A (10-10)-oriented surface of BaNiGa$_2$ in R-3m, rhombohedral (7.2 Å thick film) was studied in hybrid DFT (HSE06), where its electron work function equals 3.27 eV.

Within hybrid DFT (HSE06), a (11-20)-oriented surface of Sc$_2$SbS in R3m, rhombohedral (5.6 Å thick film) is found to have an electron work function of 3.76 eV.

A (110)-oriented surface of Co$_5$CuGa$_4$ in P4/mmm, tetragonal (4.0 Å thick film) was studied in HSE12s (remark: doubtful), where its electron work function equals 4.25 eV.

Within r²SCAN+SOC, an ultrathin sheet of TaMo$_3$S$_4$Se$_4$ in Pm, monoclinic (number of layers: 2) (remark: doubtful) is found to have an electron work function of 5.56 eV.

Within DFT (r2SCAN), a (100)-oriented surface of Ta$_3$Mo in I4/mmm, tetragonal (11.5 Å thick film) is found to have an electron work function of 4.76 eV.

Within vdW-DF-C09, a (10-10)-oriented surface of ScIrGa in P-62m, hexagonal (12.1 Å thick film) is found to have an electron work function of 3.20 eV.

Within r²SCAN+SOC, a (100)-oriented surface of Sr$_3$Mg$_2$Zn$_7$ in C2/m, monoclinic (14.0 Å thick film) is found to have an electron work function of 3.02 eV.

The (110) surface of Rb2IrO2F4 in C2/m (20.7 Å film) was studied in DFT-PBEsol, where its electron work function equals 4.04 eV.

Within DFT (r2SCAN), a (010)-oriented surface of Ag$_2$CuAl$_4$ in Imm2, orthorhombic (7.7 Å thick film) (remark: doubtful: the cells may differ in a second way, such as a distortion that only some of them made, so their differences needn't come from the stated change) is found to have an electron work function of 4.47 eV.

Within DFT-PBEsol, a (111)-oriented surface of L12 ScRh$_3$ (9.0 Å thick film) is found to have an electron work function of 4.42 eV.

Within HSEsol, a (001)-oriented surface of FeZn$_2$ in I4$_1$/amd, tetragonal (5.4 Å thick film) (remark: doubtful) is found to have an electron work function of 4.37 eV.

Within hybrid DFT (HSE06), the (001) surface of Pt2Cu5 in C2/c (10.2 Å film) is found to have an electron work function of 4.55 eV.

A thin film exposing the (100) face of LaAuInGa$_2$ (thickness ≈ 9 Å, indexed as {100} in the underlying tetragonal cell) was studied in DFT (r2SCAN), where its electron work function equals 4.04 eV.

A (0001)-oriented surface of Ru$_2$IrO$_6$ in P-3m1, trigonal (8.2 Å thick film) was studied in DFT-PBEsol, where its electron work function equals 5.36 eV.

A (100)-oriented surface of Ti$_2$Nb$_5$Mo in I4/mmm, tetragonal (6.8 Å thick film) was studied in r²SCAN+D3(BJ)-ATM, where its electron work function equals 4.66 eV.

Within DFT-PBEsol, a (101)-oriented surface of AuCu I (11.1 Å thick film) is found to have an electron work function of 5.07 eV.

Within r²SCAN+D3(BJ), a sheet of TiVSn2S8 in P2/m (1 layer) (remark: doubtful: the cells may differ in a second way, such as a distortion that only some of them made, so their differences needn't come from the stated change) is found to have an electron work function of 6.38 eV.

A (111)-oriented surface of Co$_3$Ni in Pm-3m, cubic (6.0 Å thick film) was studied in hybrid DFT (HSE06) (remark: doubtful: the cells may be in different spin or electronic states, so their differences needn't come from the stated change), where its electron work function equals 4.81 eV.

The (10-10) surface of InAl2C in P63/mmc (8.1 Å film) was studied in DFT-PBEsol, where its electron work function equals 3.78 eV.

A neutral antimony vacancy defect (VSb) in a sheet of InSbSe$_3$ (35-atom supercell) was studied in r²SCAN+D4 (remark: doubtful), where its electron work function equals 5.74 eV.

Within DFT (LDA), a (110)-oriented surface of RhCo$_3$ in P4/mmm, tetragonal (7.2 Å thick film) is found to have an electron work function of 4.87 eV.

Within HISS, the (100) surface of Mg2Au2Ag in P4/mbm (11.2 Å film) is found to have an electron work function of 3.90 eV.

The (100) surface of TiPd3 in I4/mmm (3.9 Å film) was studied in DFT (r2SCAN), where its electron work function equals 4.71 eV.

A thin film exposing the (11-20) face of SrNiSi$_2$ (thickness t ≈ 10 Å (ordered-cell indices)) was studied in r²SCAN-L, where its electron work function equals 3.31 eV.